{"compound": "Cr3MnGa2", "space_group": "#99", "method": "r2SCAN meta-GGA", "density [g/cm^3]": 6.93, "E_hull (compound itself excluded from the hull) [meV per atom]": 39, "cohesive energy per atom [eV atom⁻¹]": 3.31, "density of states at the Fermi energy [per eV per atom]": 0.54}
{"compound": "PbMg3V16O36", "space_group": "#79", "method": "r2SCAN+U", "site magnetic moment (max.) [μ_B]": 0.71, "volume magnetization μ_0M [T]": 0.00, "energy of the lowest non-ferromagnetic order relative to the ferromagnetic state [meV per magnetic atom]": -4}
{"compound": "TaCu", "space_group": "#129", "method": "r2SCAN+rVV10", "enthalpy of formation [eV atom⁻¹]": 0.15}
{"compound": "CaV2O6", "space_group": "#12", "method": "r2SCAN (on a learned potential's structures, which DFT didn't relax again where its forces were small, with any size correction from that potential's own relaxations)", "remark": "here with no correction for the supercell's size", "activation barrier for interstitial hydrogen migration in three dimensions [eV]": 0.945}
{"compound": "La4AsTe7", "space_group": "P-4m2", "method": "r2SCAN meta-GGA", "shear modulus μ [GPa]": 30, "Young's modulus [GPa]": 77}
{"compound": "CaMg2Ni9", "space_group": "R-3m", "method": "r2SCAN meta-GGA", "density [g/cm^3]": 6.54, "E_hull (compound itself excluded from the hull) [meV per atom]": -2, "cohesive energy per atom [eV atom⁻¹]": 4.07, "density of states at the Fermi energy [per eV per atom]": 0.75}
{"compound": "Al(SO4)F", "space_group": "#2", "method": "r2SCAN+rVV10", "enthalpy of formation [eV atom⁻¹]": -2.43}
{"compound": "Fe2Nb5VSe20", "space_group": "#6", "method": "r2SCAN+rVV10", "volume [Å3/atom]": 21.8}